Computed values

* clean (100) facet of the cubic polymorph of TaN (distorted structure), surface Ta atom (bonded to 5 N, and to C of the adsorbate; 0.6 Å below the adsorbate-free surface's top heavy atom; one of 3 alike) beside intact adsorbed hexafluorobutadiene, coverage 0.65 per nm²: PBEsol ΔSCF on r2SCAN+rVV10 geometries (remark: its lab check passed, but had no case like this; the thin slab distorts; the surface is metastable, as it has a lower form; the slab is probably too thin, so it may be 0.4 eV off; at best metastable, as a reacted form is lower) XPS chemical shift of Ta 4f7/2 from the substrate component -0.34 eV